crystal & symmetry & case & theory & result \\
\hline
InGaN2 & P4/mmm & on the lattice of InScN2 & PET-MAD-S 1.6 (machine-learned potential) & Hill-averaged shear modulus GH 89.76 GPa; modulus of elasticity (Hill average) 219.1 GPa; elastic stiffness constant C11 296.3 GPa; elastic stiffness constant C12 -1.65 GPa; elastic stiffness constant C13 101.1 GPa; elastic stiffness constant C33 183.1 GPa \\
Sc3Ni4Ge2Si2 & Immm, #71 & - & DFT (PBE) & maximum atom-resolved spin moment 0.000 μ_B \\